Calculated properties

compound & symmetry & functional & ΔH$_{f}$ [eV atom⁻¹] \\
\hline
Hg1 Pb3 S4 & #123 & DFT (LDA) & -0.59 \\